Computed values

- the gas-phase protolysis Ni(CH2CHCH2)Cp + PH3 → Ni(CH2CHCH2)(PH2) + CpH: ωB97X-D3(BJ) Ni-C distance (reacting bond in the first reactant) 2.08 Å, Ni-C Mayer bond order (reacting bond in the first reactant) 1.74, Hirshfeld charge on the Ni in the first reactant 0.10 e, H-P distance (reacting bond in the second reactant) 1.42 Å, H-P Mayer bond order (reacting bond in the second reactant) 0.98